According to r2SCAN meta-GGA, the point defect Sb_Se in MgZn3Se4 (space group P-43m) (atomically ordered alloy) (remark: this charge state isn't settled) has a distance from the Sb atom to its nearest neighbour, Zn (charge +1) of 2.60 Å and a displacement of the Sb atom from the lattice site (charge +1) of 0.12 Å.